| Crystal | Space group | Case | Method | Remark | Shortest C-C bond (at the core) [Å] | Longest C-C bond (at the core) [Å] |
|---|---|---|---|---|---|---|
| cubic carbon | Fd3̄m | 30° Shockley partial dislocation, Burgers vector 1/6⟨112⟩, line along ⟨110⟩, glide plane (111), core structure: shuffle set, without the glide set's core column, dipole array with cores 12 Å apart | DFT (r2SCAN) | not checked against measurements | 1.46 | 1.63 |